Simulation summary

With r2SCAN-D4/SMD//B3LYP-D4, we obtain for HBr-mediated In–O bond scission in the In2O3 model cluster In(OH)2(H2O)-OIn(OH)2(H2O) in water (via initial addition of the incoming ligand to the metal, 1 M etchant as a preformed complex, 3 added explicit waters) (remark: this method missed its lab check; a structure keeps a stray imaginary mode; includes the metal's uptake of water; the metal may hold too few waters; forms with a further bridge, which can be much lower, were left out) a Gibbs free energy change from the separated reactants to the bond-intact intermediate bearing a new non-water ligand on the metal center at 25 °C of -124.0 kJ/mol.
With ωB97M-V/SMD//B3LYP-D4, we obtain for the aqueous oxidation of the Si-Si bond of Si(SiH3)F2-SiH3 (a cluster model of silicon) by H2SO5 (3 further explicit waters, etchant at 1 mol/L, its parts already together, multistep oxidation) (remark: this method missed its lab check) a G_rel of the intermediate (adduct, 25 °C, separated reactants as reference) of 62.0 kJ/mol, a Gibbs free energy change from the separate reactants to transition state 2 (Si–O bond formation, Si–Si and O–O bond rupture, H transfer) at 25 °C of 76.3 kJ/mol and a relative Gibbs energy of the post-reaction complex (25 °C, separated reactants as zero) of -530.7 kJ/mol.
With LC-ωPBE-D3(BJ)/SMD//B3LYP-D4, we obtain for the acid hydrolysis of the Si–Br bond in Si(SiH3)3–Br (a cluster model of halogen-etched silicon) by H3O⁺ in aqueous solution (3 additional explicit water molecules, 1 M etchant, associative mechanism) (remark: this method missed its lab check; probably too high, as the hydronium must stay beside the bond) a G_rel of the intermediate (adduct, 25 °C, separated reactants as reference) of 63.0 kJ/mol and a relative Gibbs energy of the post-reaction complex (25 °C, separated reactants as zero) of 64.1 kJ/mol.
Calculations on the aqueous cleavage of the Ga-As bond of Ga(OH)2(H2O)-AsH2 (a cluster model of GaAs) by water (helped by NH3) (3 further explicit waters, etchant at 1 mol/L, hydrolysis) with PBE0-D3(BJ)/SMD//B3LYP-D4 (remark: this method missed its lab check; a structure keeps a stray imaginary mode; includes the metal's uptake of water; the metal may hold too few waters) yield a ΔG of INT relative to isolated reactants at 25 °C (bond uncleaved, no new non-water ligand on the metal) of 35.2 kJ/mol.
Calculations on hydrolytic cleavage of the germanium–silicon bond of the SiGe model compound Ge(SiH3)2F-SiH3 by H2O in an aqueous medium (associative pathway in pure water, 3 extra explicit H2O) with ωB97M-V/C-PCM//B3LYP-D4 (remark: this method missed its lab check; a structure keeps a stray imaginary mode) yield a G_rel of the intermediate (adduct, 25 °C, separated reactants as reference) of 22.0 kJ/mol.
Calculations on Si–C bond hydrolysis of the low-k SiCOH model cluster Si(OSiH3)3-CH3 in liquid water (associative pathway in pure water, 3 extra explicit H2O) with LC-ωPBE-D3(BJ)/SMD//B3LYP-D4 (remark: this method missed its lab check; a structure keeps a stray imaginary mode) yield a G_rel of the intermediate (adduct, 25 °C, separated reactants as reference) of 100.1 kJ/mol.